Computed values

Within HISS, the (100) face of Sc₂NiIn₂Sn₄ [Cmmm, No. 65] (thickness t = 4.2 Å) (remark: doubtful: it includes the strain energy of another functional's geometry) is found to have a surface energy σ of 0.94 J/m2. Sc3Cu4Si4 [C2/m] was studied in DFT-LDA, where its average DOS within approximately ±0.4 eV of the Fermi level equals 0.267 states/eV per atom. Within r2SCAN+SOC, the (112̄0) face of Th₂N₂S [P3̄m1, No. 164] (thickness t = 15.9 Å) (remark: doubtful: it includes the strain energy of another functional's geometry) is found to have a surface energy σ of 1.33 J/m2. Within HSE06 hybrid DFT, a neutral tantalum-on-hafnium antisite defect in Hf₃Zr₃TaN₈ [R3̄m, No. 166] (supercell size: 30 atoms, reference: pure elements) (remark: doubtful: it includes the strain energy of another functional's geometry) is found to have a formation enthalpy of 1.72 eV. Within r2SCAN meta-GGA, the (100) face of Hf₂Co₂Au [P4/mbm, No. 127] (thickness t = 6.9 Å) is found to have an electron work function of 3.70 eV. LuAuSi [P6̄m2, No. 187] was studied in PET-MAD-S 1.6 (machine-learned potential) (remark: doubtful: it relaxed to a cell whose proportions differ from the given one's by over 8%), where its heat of formation equals -0.81 eV atom⁻¹. The (110) face of V₂MoCr [Fm3̄m, No. 225] (thickness t = 6.3 Å) was studied in DFT-LDA, where its average DOS within approximately ±0.2 eV of the Fermi level equals 1.364 states/eV per atom. Within r2SCAN meta-GGA, Ta₃Mo₃C₄N₂ [P2, No. 3] is found to have a heat of formation of -0.57 eV atom⁻¹.